Calculated properties

amorphous InGaZnO4, O atom (bonded to 2 In and 1 Zn at 1.88 to 2.10 Å), defect-free, quenched sample 3 by DFT-r2SCAN (remark: such values missed their lab check; a learned potential made the glass) → ¹⁷O C_Q 5.02 MHz, quadrupole asymmetry parameter η 0.38